{"formula": "ZrN", "sg": "Fm-3m, no. 225", "case": "Co diffusing by the vacancy mechanism, on N's site, paired with a vacancy of N", "xc": "optB86b-vdW on r²SCAN geometries", "remark": "the same calculation in r2SCAN missed its lab check", "activation energy of diffusion at a fixed vacancy concentration [eV]": 2.93}
{"formula": "slab model of the monoclinic Hf0.5Zr0.5O2 (-101) surface (P21/c, free-standing, 8 cation layers)", "case": "Hf and Zr in alternate planes, with 3 × (O replaced by 2 F) on each face per 35 Å² cell", "xc": "r²SCAN+rVV10", "remark": "not checked against measurements", "average net cation charge from Bader analysis in cation layer 1 from the surface, mean of both surfaces [e]": 2.74, "average net cation charge from Bader analysis in cation layer 2 from the surface, mean of both surfaces [e]": 2.70, "average net cation charge from Bader analysis in cation layer 3 from the surface, mean of both surfaces [e]": 2.67, "average net cation charge from Bader analysis in cation layer 4 from the surface, mean of both surfaces [e]": 2.66}
{"formula": "wurtzite Al0.75Sc0.25N in which Be replaces 2.08% of the cations and O replaces 2.08% of the anions", "case": "stress-free, one quasi-random Al35Sc12BeN47O cell, single domain", "xc": "r²SCAN+rVV10", "clamped-ion piezoelectric coefficient e33 [C/m²]": -0.50, "ionic contribution to the piezoelectric coefficient e33 [C/m²]": 2.77, "clamped-ion elastic constant C33 [GPa]": 386}
{"formula": "ZnS", "sg": "F-43m", "case": "90° Shockley partial, Burgers vector 1/6⟨112⟩, line along ⟨110⟩, glide plane (111), core structure: glide set, unreconstructed, dipole array with cores 18 Å apart", "xc": "dielectric-dependent r²SCAN hybrid on r²SCAN geometries", "remark": "not checked against measurements", "average line energy of the S- and Zn-terminated dislocation cores, sum of core, elastic strain and fault terms [eV/Å]": 0.616}